Compound & Symmetry & Case & Theory & Result \\
\hline
bismuth oxide fluoride & - & sheet & r²SCAN & mean nearest-neighbour (NN) spacing 2.415 angstrom; thickness d from the bottommost to the topmost atom 4.212 angstrom; cell length a 3.680 angstrom; average F-site bond length (8 nearest neighbors) 2.758 angstrom \\
orthorhombic TiMo$_2$Co & Imm2 & 90° spin spiral & GGA-PBEsol & mean nearest-neighbour (NN) spacing 2.584 angstrom \\
trigonal ZrTi$_2$Pt$_3$Si$_3$ & P3m1 & (0001) plane strained biaxially by +2%, remaining dimensions unchanged & HSE & mean nearest-neighbour (NN) spacing 2.546 angstrom; smallest first-neighbour distance of titanium 2.521 angstrom; longest center-to-vertex distance in the Ti coordination polyhedron 2.601 angstrom \\
CoAu7 & I4/mmm & on the lattice of CoPd7 & GGA-PBEsol & mean nearest-neighbour (NN) spacing 2.673 angstrom; average Au-site bond length (12 nearest neighbors) 2.719 angstrom \\
rhombohedral In$_2$NSb & R3m & under +4.5% shear between [0001] and [11$\bar{2}$0] & r²SCAN & mean nearest-neighbour (NN) spacing 2.348 angstrom; smallest first-neighbour distance of antimony 2.747 angstrom; longest center-to-vertex distance in the Sb coordination polyhedron 2.921 angstrom \\
hexagonal IrCo$_5$ & P$\bar{6}$2m & under +3.6% shear between [1$\bar{1}$00] and [0001] & GGA-PBEsol & mean nearest-neighbour (NN) spacing 2.446 angstrom; smallest first-neighbour distance of cobalt 2.438 angstrom; longest center-to-vertex distance in the Co coordination polyhedron 2.572 angstrom \\
orthorhombic Mo$_3$WTe$_8$ & Imm2 & uniaxial ε_[100] = -2.4%, ε$_⊥$ = 0 & r²SCAN+rVV10 & mean nearest-neighbour (NN) spacing 2.711 angstrom; smallest first-neighbour distance of tungsten 2.713 angstrom; longest center-to-vertex distance in the W coordination polyhedron 2.725 angstrom \\
hexagonal manganese(II) selenide & P6$_3$/mmc & UUDD spin arrangement & GGA-PBEsol & mean nearest-neighbour (NN) spacing 2.589 angstrom \\
hexagonal Zr$_3$O & P6$_3$22 & (0001) plane strained biaxially by +1%, remaining dimensions unchanged & r²SCAN & mean nearest-neighbour (NN) spacing 2.287 angstrom; smallest first-neighbour distance of oxygen 2.287 angstrom; longest center-to-vertex distance in the O coordination polyhedron 2.287 angstrom \\
fluorite-type titanium dihydride & - & uniaxial ε_[110] = +2%, ε$_⊥$ = 0 & r²SCAN & mean nearest-neighbour (NN) spacing 1.916 angstrom; smallest first-neighbour distance of titanium 1.916 angstrom; longest center-to-vertex distance in the Ti coordination polyhedron 1.929 angstrom \\
UFe₂P₂ & P4/nmm & (001) biaxial strain, ε∥ = +1.5%, ε⊥ = 0 & GGA-PBEsol & mean nearest-neighbour (NN) spacing 2.366 angstrom; smallest first-neighbour distance of uranium 2.932 angstrom; longest center-to-vertex distance in the U coordination polyhedron 3.404 angstrom \\
triclinic copper(II) tungstate & - & (001) plane strained biaxially by +2.4%, remaining dimensions unchanged & r²SCAN & mean nearest-neighbour (NN) spacing 1.870 angstrom; smallest first-neighbour distance of tungsten 1.792 angstrom; longest center-to-vertex distance in the W coordination polyhedron 2.202 angstrom \\
rhombohedral BaNiCu$_2$ & R3m & (0001) plane strained biaxially by +2%, remaining dimensions unchanged & r²SCAN & mean nearest-neighbour (NN) spacing 2.587 angstrom; smallest first-neighbour distance of barium 2.896 angstrom; longest center-to-vertex distance in the Ba coordination polyhedron 2.959 angstrom \\
Zr3Ga5 & Pmmm & on the lattice of Ti3Ga5 & r²SCAN & mean nearest-neighbour (NN) spacing 2.711 angstrom; average Zr-site bond length (12 nearest neighbors) 2.813 angstrom \\
TiVGe & I4/mmm & +2.25% shear strain between [100] and [001] & r²SCAN & mean nearest-neighbour (NN) spacing 2.575 angstrom; smallest first-neighbour distance of germanium 2.586 angstrom; longest center-to-vertex distance in the Ge coordination polyhedron 2.636 angstrom \\
rhombohedral CB$_4$Cl$_6$O & R3m & under +1.5% shear between [11$\bar{2}$0] and [0001] & HSE06+D3 & mean nearest-neighbour (NN) spacing 1.613 angstrom; smallest first-neighbour distance of carbon 1.132 angstrom; longest center-to-vertex distance in the C coordination polyhedron 1.132 angstrom \\